First-principles data

formula; case; functional; remark; result
periodic anatase TiO₂/GeO₂ (001) heterostructure; sublayers of 2 and 2 cation planes, respectively, stress-free P21/m structure; r2SCAN+rVV10; not checked against measurements; "average Ge bond length 1.891 angstrom; d_min of Ge bonds 1.871 angstrom; ECoN(Ge) 6; maximum displacement of germanium atoms from their ideal sites 0.07 angstrom; average Ti bond length 1.940 angstrom; d_min of Ti bonds 1.914 angstrom"
brookite-phase TiO₂ with 2 of the Ti sites in 8 formula units occupied by Ge; one quasi-random cell, stress-free, space group Pc; r2SCAN+rVV10; "not checked against measurements; the brookite cell's phonons weren't tested"; "average Ge bond length 1.893 angstrom; ECoN(Ge) 6; average Ti bond length 1.942 angstrom; ECoN(Ti) 5.8"